* tetragonal SrMg$_{2}$Hg$_{2}$ (space group I4/mmm, No. 139), +2.4% (100) biaxial strain, out-of-plane dimension fixed: HISS DOS near E$_{F}$ (about ±0.2 eV) 0.497 states/eV per atom, strain energy 8.839 meV atom⁻¹, ⟨σ$_{∥}$⟩ (tension positive) 2.049 GPa
* rhombohedral YPd$_{4}$Cu$_{2}$In (space group R$\bar{3}$m, No. 166): DFT (LDA) (remark: doubtful) DOS near E$_{F}$ (about ±0.2 eV) 0.462 states/eV per atom
* Mg3HgAu2 (space group P4/mmm): LAK DOS near E$_{F}$ (about ±0.2 eV) 0.261 states/eV per atom
* hexagonal Ta$_{2}$NbN$_{3}$ (space group P$\bar{6}$, No. 174), +1.5% (0001) biaxial strain, out-of-plane dimension fixed: DFT (PBEsol) DOS near E$_{F}$ (about ±0.2 eV) 0.115 states/eV per atom, strain energy 11.18 meV atom⁻¹, ⟨σ$_{∥}$⟩ (tension positive) 10.62 GPa
* tetragonal CuIn$_{5}$ (space group P4/mmm, No. 123), biaxially strained by -4.5% in the (100) plane: r2SCAN+D3(BJ)-ATM DOS near E$_{F}$ (about ±0.2 eV) 0.395 states/eV per atom, ⟨σ$_{∥}$⟩ (tension positive) -2.647 GPa
* rhombohedral Au$_{2}$Pb$_{5}$ (space group R$\bar{3}$m, No. 166): DFT (r2SCAN) DOS near E$_{F}$ (about ±0.2 eV) 0.517 states/eV per atom
* cubic CdHfPd$_{2}$ (space group Fm$\bar{3}$m, No. 225): DFT (PBEsol) DOS near E$_{F}$ (about ±0.2 eV) 0.553 states/eV per atom, avg. Fermi velocity v$_{F}$ 5.753 10⁵ m/s, shear modulus (VRH average) 40.08 GPa, Hill-averaged Young's modulus 111.1 GPa, elastic constant C$_{11}$ 182.4 GPa, elastic constant C$_{12}$ 151.8 GPa
* tetragonal Fe$_{3}$Co$_{3}$Pd$_{2}$ (space group P4mm, No. 99), pressure: 9 GPa: DFT (r2SCAN) DOS near E$_{F}$ (about ±0.2 eV) 0.447 states/eV per atom, spin polarization P close to the Fermi level -44.80 %, maximum site-projected spin moment 3.093 μ_B